First-principles data

CuNiYSi₂(100) surface in I4̄m2, 5.9-Å-thick slab by PET-OMat-S (machine-learned potential) -> surface energy 1.6 J/m²
HgGeS(112̄0) surface in P3m1, 8.9-Å-thick slab by DFT (PBEsol) -> surface energy 0.2 J/m²
Co₆Nb₄Ta₃(101̄1) surface in R3̄m, 8.4-Å-thick slab by HSE06 hybrid DFT (remark: doubtful: it includes the strain energy of another functional's geometry) -> surface energy 3.1 J/m²
V7Mo2 in C2/m, (100) surface, 4.5 Å film by DFT (PBEsol) -> surface energy 3.1 J/m²
CsO₄Br(001) surface in I4₁/amd, 11.1-Å-thick slab by r2SCAN meta-GGA -> surface energy 0.1 J/m²
Ti2ZnGe3 in Amm2, (010) surface, 9.1 Å film by r2SCAN+D3(BJ) -> surface energy 2.3 J/m²
NaGeSb in P63mc, (10-10) surface, 3.5 Å film by MS-PBEl (remark: doubtful: it includes the strain energy of another functional's geometry) -> surface energy 0.4 J/m²
Pd₃Co₃Fe(100) surface in Imm2, 5.3-Å-thick slab by DFT (PBEsol) -> surface energy 2.3 J/m²
Rh₂BaGeP(100) surface in I4mm, 6.0-Å-thick slab by r2SCAN meta-GGA -> surface energy 1.3 J/m²
Ir₂Y₅(001) surface in C2/c, 3.5-Å-thick slab by r2SCAN meta-GGA -> surface energy 1.2 J/m²
Mn₃LaGe₂(101̄0) surface in P6₃/mmc, 7.0-Å-thick slab by DFT (PBEsol) (remark: doubtful) -> surface energy 1.5 J/m²
M-fergusonite NbSmO₄(010) surface, 5.5-Å-thick slab by DFT (PBEsol) -> surface energy 1.1 J/m²
Al₂Ti₂Hf(100) surface in P4/mbm, 14.7-Å-thick slab by r2SCAN meta-GGA -> surface energy 2.1 J/m²
PtSrAs(112̄0) surface in P6̄m2, 4.3-Å-thick slab by r2SCAN+SOC (remark: doubtful: it includes the strain energy of another functional's geometry) -> surface energy 0.8 J/m²
YTiNbIr2 in I-4m2, (100) surface, 4.3 Å film by PET-OMAD-S (machine-learned potential) -> surface energy 1.8 J/m²
ZnLaAsN(112̄0) surface in P6₃mc, 6.0-Å-thick slab by DFT (PBEsol) -> surface energy 0.8 J/m²